Calculated properties

Compound	Space group	Case	Theory	Remark	Result
zinc-blende GaAs	F-43m	C on As's site next to a vacancy of As, net spin 1 μB at charge +1 and 0 μB at charge 0	r2SCAN	one charge is never the lowest (negative U); one charge would lose its carrier to a band; such energies were too low in their lab check	classical (Franck-Condon) emission energy for radiative electron capture at charge +1 0.45 eV; vertical photoionisation energy for hole release from charge state +1 0.50 eV
clean Ta(110) surface	-	Si atom (in ClH2Si; bonded to 2 H and Cl, and to 3 Ta of the surface) of the adsorbed product of the step SiH2Cl2 → SiH2Cl* + Cl*, coverage 0.81 per nm²	r2SCAN ΔSCF on r2SCAN+rVV10 geometries	its lab check passed, but had no case like this; the product may have lower forms	Si 2p3/2 core-level binding energy relative to E_F (calibrated against one experimental peak) 100.08 eV
the reaction Si2Cl6* → SiCl2SiCl3* + Cl* on Ni-terminated δ-Ni2Si(100) (axes b < a < c) precovered with 13.4 Si per nm²	-	1.05 nm² cell	rev-vdW-DF2	the saddle is mainly another motion than the bond's breaking	r(Si···Cl) of the scissile bond in the transition structure 2.19 Å; rigid-slab imaginary frequency at the first-order saddle point, given as a positive number 29 1/cm; q_ads(TS), net Bader charge -0.38 e; ZPE(TS) − ZPE(reactant state) -0.02 eV
SiO2 (amorphous, free surface OH: 1.4 nm⁻²)	-	etch step (*O)3Si(OH) + HF(g) + NH3(g) → (*O)2SiF(OH) + *OH + NH3(g) (HF breaking the Si-O back bond, with NH3 as the proton's relay), at the Si that starts bonded to O at 1.62, O at 1.64, O at 1.64 and O at 1.66 Å, whose 1.66 Å bond breaks, 1.45 nm² cell	r2SCAN+rVV10	one patch of a glass that a learned potential made; one site of one small amorphous model; the surface is metastable, as it has a lower form	bond length d_Si–F in the product for the bond formed in the reaction 1.59 Å; bond length d_O–H in the product for the bond formed in the reaction 0.96 Å
clean Cu(100) surface	-	Cl atom (in Cl3Si; bonded to Si, and to Cu of the surface; one of 2 alike) of reacted SiCl4 (split into Cl3Si (on Cu) and Cl (on Cu)), coverage 0.99 per nm²	PBEsol ΔSCF on r2SCAN+rVV10 geometries	its lab check passed, but had no case like this; other products may be lower	Cl 2p3/2 core-level binding energy relative to E_F (calibrated against one experimental peak) 199.19 eV
O interstitial near the SiO2/4H-SiC(11-20) interface	-	1.0 Å into the amorphous SiO2 from interface 2, bonded to 2 Si at charge +2, bonded to 2 Si at charge -2	HSE06	one site in one model; its rebonding leaves an atom further out short of a bond	spin-only total magnetic moment of the supercell, charge state -1 1 μB; nearest-neighbor distance of the O atom, to Si, charge state -1 1.615 Å; IAO charge on the oxygen atom (q = -1) -0.92 e; largest Hirshfeld atomic magnetic moment, on C, in charge state -1 0.57 μB
GaN (gallium nitride)	-	Cr-on-Ga substitution (CrGa), charge -1, spin 2, about C3v symmetry, nucleus: Ga with 4 N at 1.89 to 1.96 Å, 3.2 Å from the atom with the most spin, mean of 6 alike	DD-PBE0 on HSE06 geometries	the isotropic part lacks core polarization	⁶⁹Ga isotropic hyperfine coupling 15.5 MHz; axial hyperfine coupling constant b of ⁶⁹Ga (with A∥ = a + 2b) -0.70 MHz
alpha-Al2O3	-	Mg–Zr complex (MgAl–ZrAl), in its lowest form at each charge	HSE06	the supercell may bias an open shell's anisotropy; not checked against measurements	defect level E(+1/0) − E_v, hydrostatic strain with ΔV/V₀ = -1.5% 0.363 eV; defect level E(+1/0) − E_v, hydrostatic strain with ΔV/V₀ = +1.5% 0.413 eV; thermodynamic transition level ε(+1/0) relative to the valence band maximum under -2% biaxial strain in the (001) plane 0.244 eV; thermodynamic transition level ε(+1/0) relative to the valence band maximum under +2% biaxial strain in the (001) plane 0.334 eV; CTL (+1/0) from the valence band edge at -1% strain, [100] uniaxial loading, most favourable orientation 0.360 eV; CTL (+1/0) from the valence band edge at +1% strain, [100] uniaxial loading, most favourable orientation 0.384 eV